Q: What does r2SCAN+rVV10 on rescaled r2SCAN geometries give for Cl trapped at a vacancy of Si in cubic Ni<sub>3</sub>Si [Pm-3m, #221] (remark: not checked against measurements; the small cell strains the interstitial, raising its energy)?
A: The log10 of the vacancy concentration per host atom required to trap 50% of the Cl at 100 °C is -80.9, the log10 of the vacancy concentration per host atom required to trap 50% of the Cl at 400 °C is -44.9 and the log10 of the vacancy concentration per host atom required to trap 50% of the Cl at 800 °C is -28.2.

Task: estimate the r2SCAN+rVV10 on rescaled r2SCAN geometries result for Cl trapped at a vacancy of Ti in orthorhombic TiSi<sub>2</sub> [Cmcm, #63] (remark: not checked against measurements).
Answer: log10 of the vacancy concentration per host atom required to trap 50% of the Cl at 100 °C -41.4, log10 of the vacancy concentration per host atom required to trap 50% of the Cl at 400 °C -23.4 and log10 of the vacancy concentration per host atom required to trap 50% of the Cl at 800 °C -15.1